First-principles data

Crystal & Space group & Case & Functional & Remark & Result & experiment \\
\hline
HfTe & P-6m2, no. 187 & - & PBEsol & - & cell volume per atom 22.7 Å³/atom & - \\
YTh$_2$N$_3$ & P-3m1, no. 164 & - & r2SCAN & - & volumetric mass density 10.01 g cm⁻³; cohesive energy (E$_{coh}$) 6.84 eV atom⁻¹; N(E$_F$) 0.332 per eV per atom & - \\
WP & P-6m2 & - & G0W0@r2SCAN & - & inelastic lifetime τ of 2 eV electrons in the G0W0 approximation 10.8 fs; electron IMFP at 2 eV (G0W0) 5.8 nm; electron IMFP at 5 eV (G0W0) 1.7 nm; inelastic lifetime τ of 2 eV holes in the G0W0 approximation 12.8 fs; inelastic scattering length of holes at 2 eV in the G0W0 approximation 4.4 nm & - \\
BiScTeO6 & P212121 & - & PBEsol & - & formation energy per atom -1.90 eV atom⁻¹ & - \\
Cs$_4$BiSb$_3$ & P2$_1$, no. 4 & - & Boltzmann equation in r2SCAN & - & fractional contribution of intermode tunnelling to κ$_{ph}$ at T = 300 K from the phonon Boltzmann equation in r2SCAN 27.00 %; ratio of largest to smallest principal lattice thermal conductivity at 300 K from the phonon Boltzmann equation at the r²SCAN level 2.05; lattice contribution to the thermal conductivity along the least conducting axis at 300 K, calculated by solving the BTE with the r²SCAN functional 0.18 W/m-K; average phonon linewidth-to-frequency ratio at 300 K from the Boltzmann transport equation with r2SCAN 4.40 %; isotropic average of the lattice thermal conductivity at 300 K at the r2SCAN level 0.25 W/m-K & - \\
Rb4NbInP4 & I222 & temperature: 900, bands: hse06, carriers: holes, doping: 19 & strained cells' levels (r2SCAN, without spin-orbit coupling) & - & valence-band deformation potential 1.3 eV & - \\
sodium lutetium fluoride (NaLuF$_4$) & P-3, no. 147 & temperature: 300 & r2SCAN & - & c-axis lattice thermal conductivity at 300 K from the Boltzmann transport equation with r2SCAN 2.26 W/m-K & - \\
AgCu$_2$Sc$_3$Se$_6$ & C2/m, no. 12 & - & r2SCAN & - & magnetic moment 0.00 μB/atom & - \\
LiNiGa$_2$ & P4/mmm, no. 123 & - & r2SCAN+rVV10 & - & width of the photon-energy interval showing hyperbolic behaviour 0.00 eV; chroma √(a*² + b*²) 5; color coordinate L* 78; red–green coordinate a* 0.00; CIELAB b* 5; minimum plasma frequency over polarization directions 6.30 eV & - \\
MoSb$_2$O$_6$ & Aea2, no. 41 & - & r2SCAN & without LO-TO splitting & highest-frequency Γ mode without LO–TO splitting 966 cm-1 & - \\
ZrSn$_3$O$_8$ & P2/m, no. 10 & temperature: 300 & r2SCAN & - & lattice thermal conductivity along the most conductive direction at 300 K (BTE, r2SCAN) 39.73 W/m-K; isotopically pure average lattice thermal conductivity at 300 K (r2SCAN, BTE) 31.61 W/m-K; r2SCAN BTE 4ph share of heat-carrying phonon scattering at T = 300 K 3.0 %; phonon mean free path at 50% cumulative lattice thermal conductivity at 300 K (BTE, r2SCAN) 66.4 nm; aa component of the lattice thermal conductivity tensor at 300 K (BTE with r2SCAN force constants) 24.82 W/m-K; lattice thermal cond. κ$_{latt}$ ∥ b (T = 300 K, r2SCAN, Boltzmann eq.) 39.73 W/m-K & - \\
Mg$_5$Ag$_2$Sb$_4$ & P-42m, no. 111 & - & Meep, on r2SCAN with the gap of HSE06 & - & extinction ratio of the wire grid at 365 nm 52.2 dB; transmittance of the wire-grid polariser at a wavelength of 365 nm 54 % & - \\
LiBiSe$_2$ & P4$_1$2$_1$2, no. 92 & - & HSEsol & - & magnetic moment 0.00 μB/atom & - \\
Hg2GeTe4 & Pmn21 & - & r2SCAN+rVV10 & - & magnetic moment 0.00 μB/atom & - \\
HoSnF$_7$ & P2$_1$, no. 4 & - & r2SCAN0 & - & high-frequency relative permittivity 2.05; wavenumber of the lowest optical phonon at the Γ point 33 cm-1; ω$_{max}$(Γ) with LO–TO splitting 670 cm-1 & - \\
CdSbAs & I2$_1$2$_1$2$_1$, no. 24 & - & r2SCAN & - & magnetic moment 0.00 μB/atom & - \\
Lu$_3$PtAu$_2$Sn$_3$ & Imm2, no. 44 & - & PBEsol & - & cell volume per atom 23.3 Å³/atom & - \\
CdAlSbTe & Cc, no. 9 & - & r2SCAN+rVV10 & - & cell volume per atom 31.7 Å³/atom & - \\
wurtzite lithium bromide & P6$_3$mc, no. 186 & - & r2SCAN & - & formation energy per atom -1.74 eV atom⁻¹ & LiBr (Fm-3m): formation enthalpy -83.7 kcal/mol (single crystal, 298 K) \\
Cs$_2$MgP$_2$O$_6$ & R-3m, no. 166 & (01-12) surface plane & r2SCAN+rVV10 & - & ionization potential (IP) 4.54 eV & - \\
ZnAl$_2$Sb$_2$Te & Cmc2$_1$, no. 36 & temperature: 300 & Boltzmann equation in PET-MAD, on a structure that the potential relaxed and DFT didn't & - & orientationally averaged κ$_{ph}$ at T = 300 K from the BTE with MLIP force constants 14.05 W/m-K; lattice thermal conductivity along the most conductive direction at 300 K from the Boltzmann transport equation with a machine-learned potential 14.92 W/m-K; κ$_L$ along the lowest-κ direction at 300 K (MLIP, BTE) 13.49 W/m-K; ratio of maximum to minimum directional lattice thermal conductivity at 300 K from the Boltzmann transport equation with a machine learning interatomic potential 1.11; isotopically pure mean κ$_L$ at 300 K (MLIP, BTE) 14.51 W/m-K; average phonon broadening relative to mode frequency at 300 K from the BTE with a machine-learning force field 1.01 % & - \\
Ba$_2$PrAsS$_2$ & I4/mmm, no. 139 & - & r2SCAN+rVV10 & 4f moments left out & magnetic moment 0.00 μB/atom & - \\
NaPb$_2$LaSnSe$_5$ & P1, no. 1 & - & r2SCAN & - & cell volume per atom 28.9 Å³/atom & - \\
Sc$_2$GaS$_4$ & R-3m, no. 166 & - & r2SCAN & - & cell volume per atom 24.8 Å³/atom & - \\